MoRu2Cu (P4/mmm) was studied in r2SCAN meta-GGA, where its DOS within ~0.2 eV of EF equals 0.590 states/eV per atom, its mean magnitude of the group velocity on the Fermi surface equals 3.714 10⁵ m/s, its direction-averaged ωp equals 4.388 eV, its basal-plane Drude plasma energy ħω_p equals 4.860 eV, its free-carrier plasma energy in the c direction equals 3.247 eV and its ρ × λ (directional average) equals 12.11 10⁻¹⁶ Ω m².
Within HSE06 hybrid DFT, tetragonal AlRh4Ti5 (P4/mmm) is found to have a volume of 15 Å³/atom.
Within GAM, orthorhombic HfLu2C2 (Immm) is found to have a volume of 17 Å³/atom.
rhombohedral SrRaSTe (R3m) was studied in r2SCAN meta-GGA, where its ρ equals 5.329 g/cm^3, its mean nearest-neighbour distance equals 3.238 angstrom, its lattice parameter a equals 4.686 angstrom, its c-axis lattice parameter equals 23.26 angstrom and its average distance from the Ra site to its 6 nearest neighbors equals 3.424 angstrom.
Ti2Nb3CN4 (P-6m2) was studied in DFT (PBEsol), where its lattice parameter a equals 2.937 angstrom, its c-axis lattice parameter equals 13.92 angstrom, its ρ equals 7.066 g/cm^3 and its mean nearest-neighbour distance equals 2.178 angstrom.
HgSn4S5 (R-3m) was studied in MACE-MPA-0 (machine-learned potential), where its volume equals 24 Å³/atom.
tetragonal Ni2CoCr (P4/mmm) (in the unit cell of CrCoPt2) was studied in DFT (PBEsol) (remark: doubtful), where its magnetization M equals 0.3 μB/atom.
Within HSE06 hybrid DFT, monoclinic GaZr2N (Cm) is found to have a volume of 16 Å³/atom.
Within non-SCC DFTB (tight binding), SiO2 (C2) (-0.75% uniaxial strain along [100]) is found to have an energy relative to the unstrained structure of 0.169 meV/atom and a uniaxial stress (tension positive) of -0.441 GPa.
monoclinic Zn6Ti3Si2Ge (C2/m) was studied in r2SCAN+D3(BJ)-ATM, where its formation energy equals -0.3 eV per atom.
Within PBEsol+D3(BJ), BaLaS2F (P4/nmm) (+1% biaxial strain in the (100) plane) is found to have an energy relative to the unstrained structure of 1.476 meV/atom and a ⟨σ∥⟩ (tension positive) of 0.939 GPa.
Within HSE06 hybrid DFT, rhombohedral ZnMgO2 (R-3m) (strained +1.8% in shear between [0001] and [11-20]) is found to have a theoretical bandgap of 4.4 eV. As measured, Mg0.5Zn0.5O (alloy) has a band gap of 4.5 eV (film).
Within DFT (PBEsol), orthorhombic AlZn2Cu (Pmm2) is found to have a bulk elastic modulus of 109 GPa.
Within DFT (PBEsol), tetragonal InPt2Ti (P4/mmm) is found to have a volume of 16 Å³/atom.
Within r2SCAN meta-GGA, trigonal Zn3Hg2CdS6 (P3m1) is found to have a me* of 0.13 mₑ.
orthorhombic K5H4F (Immm) was studied in DFT (PBEsol), where its min. optical phonon freq. at Γ (imag. as negative) equals 74.60 cm^-1, its average high-frequency dielectric constant equals 2.662 and its directionally averaged long-wavelength refractive index equals 1.631.
Within r2SCAN meta-GGA, hcp Fe (P63/mmc) (+1.5% shear strain between [0001] and [1-100]) is found to have a mean nearest-neighbour distance of 2.364 angstrom, a min. Fe–1NN distance of 2.364 angstrom and a longest Fe–neighbour distance in the first coordination sphere of 2.434 angstrom.
Within PET-OMat-S (machine-learned potential), MnFe2Ni3 (P2/m) is found to have a min. optical phonon freq. at Γ (imag. as negative) of 112.8 cm^-1.
Within HSE12s, rhombohedral CrY2N (R-3m) (+3% isotropic strain within the (0001) plane) is found to have a volume of 22 Å³/atom.
trigonal ZrLi2F6 was studied in DD-PBE0, where its theoretical bandgap equals 11.9 eV.
orthorhombic Al2GaPSb2 (Imm2) was studied in r2SCAN meta-GGA, where its theoretical bandgap equals 0.7 eV.
La2AgAl7 (P4mm) was studied in HSE06 hybrid DFT, where its formation energy equals -0.5 eV per atom.
MgHg3S4 (I-42m) was studied in DFT (PBEsol), where its single-crystal elastic constant C13 equals 53.38 GPa, its single-crystal elastic constant C33 equals 70.82 GPa, its single-crystal elastic constant C44 equals 24.26 GPa, its Poisson's ratio from the Hill-averaged bulk and shear moduli equals 0.376, its longitudinal wave velocity of the polycrystalline aggregate equals 3.560 km/s and its polycrystalline transverse sound velocity equals 1.590 km/s.
tetragonal Pd3ScMg2 (P4/mmm) (+3% axial strain in the [110] direction) was studied in r2SCAN meta-GGA, where its ⟨ε⊥⟩ equals -1.039 %.